First-principles data

PBEsol run on GeSi3 (space group P3m1), +2.4% biaxial strain in the (0001) plane finished: strain energy Es = 15.23 meV/atom, mean in-plane normal stress in the tension-positive convention = 4.722 GPa
PET-OMat-S (machine-learned potential) run on ordered Sn0.5Ge0.5 (space group P-6m2), under biaxial strain of +3% in the (11-20) plane finished: strain energy Es = 15.43 meV/atom, mean in-plane normal stress in the tension-positive convention = 2.658 GPa
HSE06 run on Al4TeSeS2 (space group P3m1), under biaxial strain of +1.5% in the (0001) plane (remark: doubtful: it includes the strain energy of another functional's geometry) finished: strain energy Es = -4.021 meV/atom
rigid-ion Morse (force field) run on NiCoO2 (space group P2/m), +2.4% (001) biaxial strain, out-of-plane dimension fixed (remark: doubtful: it relaxed to a cell whose proportions differ from the given one's by over 8%) finished: strain energy Es = 12.48 meV/atom, mean in-plane normal stress in the tension-positive convention = 8.236 GPa
WC run on MgTe (space group Fm-3m), +0.5% biaxial strain in the (001) plane finished: strain energy Es = 0.406 meV/atom, mean in-plane normal stress in the tension-positive convention = 0.537 GPa
PBEsol run on GeTi3O8 (space group R3m), under biaxial strain of +3.6% in the (0001) plane finished: strain energy Es = 21.73 meV/atom, mean in-plane normal stress in the tension-positive convention = 4.349 GPa
rVV10 run on ZrPdS4 (space group P2/m), +1.2% biaxial strain in the (100) plane finished: strain energy Es = 2.299 meV/atom, mean in-plane normal stress in the tension-positive convention = 1.453 GPa
PBEsol run on hexagonal diamond silicon (space group P6_3/mmc), under biaxial strain of +4.5% in the (0001) plane finished: strain energy Es = 52.55 meV/atom, mean in-plane normal stress in the tension-positive convention = 8.674 GPa
PET-OMAD-S (machine-learned potential) run on PdNi3Sn2Si2 (space group Pm), -1.5% biaxial strain in the (001) plane finished: strain energy Es = 3.425 meV/atom, mean in-plane normal stress in the tension-positive convention = -2.445 GPa
PBE run on carbon (C), atomically thin sheet, biaxially strained in plane by +3% finished: strain energy Es = 55.33 meV/atom, avg. in-plane σ2D (tension > 0) = 10.27 N/m
PBE run on magnetite (Fe3O4) (space group Fd-3m), +2.4% uniaxial strain along [111], other dimensions held (remark: not the ground state; doubtful) finished: strain energy Es = 3.617 meV/atom
rigid-ion Morse (force field) run on Sc2O3 (space group R3m), +0.5% uniaxial strain along [1-100] finished: strain energy Es = 0.101 meV/atom, tension-positive uniaxial stress = 0.511 GPa
MACE-MPA-0 (machine-learned potential) run on lanthanum niobate (LaNbO4) (space group I4_1/a), under biaxial strain of -1.5% in the (001) plane finished: strain energy Es = 4.550 meV/atom, mean in-plane normal stress in the tension-positive convention = -3.397 GPa
PET-OMat-S (machine-learned potential) run on ordered MnSe0.5Te0.5 (space group P-6m2), under biaxial strain of +0.8% in the (0001) plane finished: strain energy Es = 0.602 meV/atom, mean in-plane normal stress in the tension-positive convention = 0.535 GPa
PET-MAD-S 1.6 (machine-learned potential) run on Y4LaN5 (space group R-3m), under biaxial strain of +2% in the (0001) plane finished: strain energy Es = 12.16 meV/atom, mean in-plane normal stress in the tension-positive convention = 6.165 GPa
PET-OMat-S (machine-learned potential) run on rocksalt titanium mononitride (space group Fm-3m), -0.5% [001] uniaxial strain finished: strain energy Es = 0.364 meV/atom, tension-positive uniaxial stress = -2.407 GPa